{"compound": "ScLiSeS", "space_group": "P3m1", "system": "2 + 2 superlattice", "method": "GGA-PBEsol", "E_form [eV/atom]": -1.52}
{"compound": "ordered Sr0.5Ca0.5", "space_group": "Pmmm", "system": "3 + 3 superlattice", "method": "GGA-PBEsol", "mean interatomic distance between strontium and its 12 nearest neighbouring atoms [Å]": 4.078}